With HSE06, we obtain for RhAl11O18 (P-1) (pair in the far arrangement) a closest separation of the Rh atom pair of 4.915 Å.

Calculations on Al8RhNi7 (Cmmm) (pair in the middle configuration) with r2SCAN yield a closest separation of the Rh atom pair of 4.075 Å.

With r²SCAN+D3(BJ), we obtain for Ga8RhSe7 (P-3m1) (far pair) a closest separation of the Rh atom pair of 4.495 Å.

Calculations on Al4RhTi7C4 (C2/m) (near configuration) with r2SCAN yield a closest separation of the Rh atom pair of 3.217 Å.